Simulation summary

Formula	Symmetry	Case	Method	Result
aluminium nitride (AlN)	-	Ti replacing Al (TiAl), charge -1, spin 1, about C3v symmetry, nucleus: N with 3 Al at 1.84 Å and 1 Ti at 2.22 Å, 2.22 Å from the atom with the most spin	DD-PBE0 on HSE06 geometries	isotropic ¹⁴N hfcc -2.52 MHz; axial part b of the ¹⁴N hyperfine interaction (A∥ = a_iso + 2b) -0.33 MHz; ¹⁴N NQCC -0.17 MHz; atomic spin population (Voronoi partitioning) 0.046 electrons
β-Si3N4	P63/m	Cd on Si's site, charge 0, spin 1, about Cs symmetry, nucleus: N with 3 Si at 1.72 to 1.73 Å, 4.8 Å from the atom with the most spin, mean of 2 alike	DFT-HSE06	isotropic ¹⁴N hfcc 1.72 MHz; axial part b of the ¹⁴N hyperfine interaction (A∥ = a_iso + 2b) 1.65 MHz; ¹⁴N NQCC -2.08 MHz; quadrupole asymmetry parameter 0.10; atomic spin population (Voronoi partitioning) 0.056 electrons; spin-up minus spin-down s occupation in the atom's PAW sphere 0.002 electrons